a-InGaZnO₄ (cooling rate 3 K/ps), O atom (bonded to 1 In, 1 Ga and 2 Zn; to 1 In, 1 Ga and 1 Zn without the defect; 3.87 Å from the defect) at an O vacancy (charge +2; the missing O was bonded to 2 Ga and 2 Zn; nearest metals Ga at 2.1 Å, Zn at 2.2 Å, Zn at 2.3 Å, Ga at 2.3 Å and In at 3.4 Å) / DFT-r2SCAN (remark: such values missed their lab check; a learned potential made the glass; the sign means little, as η is near 1) / ¹⁷O C_Q 3.00 MHz / η (EFG) 0.99
amorphous In-Ga-Zn oxide (In:Ga:Zn = 4:1:1), O atom (neighbours Ga at 1.88 Å (which has 4 O), Zn at 1.94 Å (4 O), In at 2.22 Å (5 O), In at 2.52 Å (6 O); 2.63 Å from the defect) at an O vacancy holding one H (charge +1; as H on metal; the missing O was bonded to 2 In, 1 Ga and 1 Zn; nearest metals Ga at 2.0 Å, Zn at 2.2 Å, In at 2.4 Å, In at 2.6 Å and In at 2.8 Å) / DFT-r2SCAN (remark: such values missed their lab check; a learned potential made the glass; the sign means little, as η is near 1) / ¹⁷O C_Q 3.34 MHz / η (EFG) 0.89
amorphous In-Ga-Zn oxide (In:Ga:Zn = 2:1:1), O atom (bonded to 2 In, 1 Ga and 1 Zn at 1.88 to 2.42 Å), defect-free, quenched sample 6 / HSE06 on r²SCAN geometries (remark: such values missed their lab check; a learned potential made the glass) / ¹⁷O C_Q -1.56 MHz
amorphous gallium-zinc oxide (1:5 Ga:Zn), O atom (bonded to 4 Zn at 1.92 to 2.03 Å), defect-free, quenched sample 1 / HSE06 on r²SCAN geometries (remark: such values missed their lab check; a learned potential made the glass) / ¹⁷O C_Q 1.65 MHz
a-InGaZnO (In:Ga:Zn = 3:1:1), O atom (bonded to 2 In, 1 Ga and 1 Zn at 1.85 to 2.23 Å), defect-free, quenched sample 2 / LAK on r²SCAN geometries (remark: such values missed their lab check; a learned potential made the glass) / ¹⁷O C_Q 2.76 MHz
amorphous gallium-zinc oxide (5:1 Ga:Zn), O atom (bonded to 3 Ga; 2.52 Å from the defect) at interstitial H (charge -1; as H on metal; nearest metals Ga at 1.5 Å, Ga at 1.8 Å, Ga at 3.0 Å, Ga at 3.1 Å and Ga at 3.2 Å) / DFT-r2SCAN (remark: such values missed their lab check; a learned potential made the glass; usually not the lowest form at this charge) / ¹⁷O C_Q 5.67 MHz / η (EFG) 0.40
amorphous In-Zn oxide (In:Zn = 1:3), O atom (bonded to 4 Zn; 3.42 Å from the defect) at interstitial H (charge -1; as H on metal; nearest metals Zn at 1.6 Å, Zn at 1.9 Å, In at 2.7 Å, Zn at 2.9 Å and Zn at 2.9 Å) / HSE06 on r²SCAN geometries (remark: such values missed their lab check; a learned potential made the glass; usually not the lowest form at this charge; includes a lasting rearrangement of the glass) / ¹⁷O C_Q 1.55 MHz